CsTi2W5Si14N28 (Pm) by DFT (r2SCAN) -> bulk elastic modulus 79 GPa
Rb2CaHgF6 (P21/m) by DFT (r2SCAN) -> bulk elastic modulus 54 GPa
Sc3Hf4Co6 (P4/m) by DFT (r2SCAN) -> bulk elastic modulus 123 GPa
Cu2HgGeTe4 (P21/m) by r2SCAN+rVV10 -> bulk elastic modulus 35 GPa
NaCa3Mn4HSi8O23 (P1) by r2SCAN+U -> bulk elastic modulus 95 GPa
Ba9Bi2Te6 (P21/c) by r2SCAN+rVV10 -> bulk elastic modulus 28 GPa
TlSbS2 (R-3) by DFT (r2SCAN) -> bulk elastic modulus 20 GPa
BeGa2SiN4 (I-42m) by DFT (r2SCAN) -> bulk elastic modulus 213 GPa
La6Pt4Sn3 (I4/mcm) by DFT (r2SCAN) -> bulk elastic modulus 56 GPa
MnIn15Te7Se16Br (Cm) by r2SCAN+rVV10 -> bulk elastic modulus 18 GPa
MgScReN4 (Pnma) by DFT (r2SCAN) -> bulk elastic modulus 135 GPa
CaZr(PO4)2 (I-4m2) by DFT (r2SCAN) -> bulk elastic modulus 160 GPa
GeTa2O6 (Cc) by r2SCAN+rVV10 -> bulk elastic modulus 126 GPa
K2Nb6P3S6 (P63/mcm) by DFT (r2SCAN) -> bulk elastic modulus 83 GPa
K3Ca12Bi4Se3Br9 (R32) by DFT (r2SCAN) -> bulk elastic modulus 26 GPa
copper indium diselenide (CuInSe2) (C2/m) by r2SCAN+rVV10 -> bulk elastic modulus 59 GPa [experiment: CuInSe2 (chalcopyrite, I-42d): bulk modulus = 48 GPa]
KAgS (Cmcm) by r2SCAN+rVV10 -> bulk elastic modulus 24 GPa
LiNiAu6 (Fm-3m) by DFT (r2SCAN) -> bulk elastic modulus 141 GPa
Mg12SbTe10I (P-4m2) by r2SCAN+rVV10 -> bulk elastic modulus 33 GPa
Hf2TiO6 (P21/c) by DFT (r2SCAN) -> bulk elastic modulus 161 GPa
Pd3Te2Se6 (R-3) by DFT (r2SCAN) -> bulk elastic modulus 59 GPa
Ca3Ir8Ge4As4 (P4/mmm) by DFT-PBEsol -> bulk elastic modulus 93 GPa
GeSiS3 (P21/c) by r2SCAN+rVV10 -> bulk elastic modulus 21 GPa
CeOsSi (P4/nmm) by DFT (r2SCAN) -> bulk elastic modulus 84 GPa